| crystal | system | functional | remark | potential energy (relative to the slab at rest and the projectile far away) [eV] |
|---|---|---|---|---|
| initially bare TiN(100), after 5.6 exchanges per nm² of N for O | one impact of a neutral 25 eV Ar atom, at normal incidence, lateral offsets 1.02 Å from O at the top and 1.35 Å from Ti 0.2 Å down from the top, surface at 0 K, at F_max on the projectile | RPBE on r2SCAN geometries | not checked against measurements; one trajectory, not a mean | 13.00 |
| a-SiO2 (free OH areal density 1.4 nm⁻²) | one impact of a neutral 25 eV Ne atom, incidence along the surface normal, lateral distance 0.34 Å to the O atom 0.6 Å below the top and 1.46 Å to the Si atom 1.2 Å below the top, slab temperature 0 K, at peak projectile force | RPBE on r2SCAN geometries | not checked against measurements; one trajectory, not a mean; a learned potential made the glass | 11.79 |